DFT results

formula	space group	theory	energy of mixing ΔE_mix (reference states: GaN and BN, both in space group P63mc) [meV atom⁻¹]
Ga3BN4	P63mc	PET-MAD-S 1.6 (machine-learned potential)	152.6